surface reaction CCHCHCCHCC_ads → CHCHC_ads + CCHCC_ads over Ru(10-15)
functional: harmonic transition-state theory on r2SCAN+rVV10//rev-vdW-DF2
remark: the same calculation in rev-vdW-DF2 missed its lab check on barriers
log10 kf(200 °C) in s⁻¹: 0.3
log10 kf(300 °C) in s⁻¹: 2.6
log10 kf(400 °C) in s⁻¹: 4.2
log10(k_rev/s⁻¹) at 300 °C, per site at unit coverages: 2.0

reaction Mo((CH3)3CN)2(N(CH3)2)2* → Mo(CH3C(CH2)(CH3)N)((CH3)3CN)(N(CH3)2)2* + H* on Mo(110) precovered with 4.6 NH per nm², cell cross-section 1.75 nm^2
functional: harmonic transition-state theory on rev-vdW-DF2
remark: this method missed its lab check on clean surfaces' barriers; may be too fast, as any rise to the separated fragments isn't counted
log10 kf(200 °C) in s⁻¹: 6.3
log10 kf(300 °C) in s⁻¹: 7.4
log10 kf(400 °C) in s⁻¹: 8.2
decadic logarithm of the reactive sticking coefficient at 300 °C in the absence of blocking by the layer: 0.0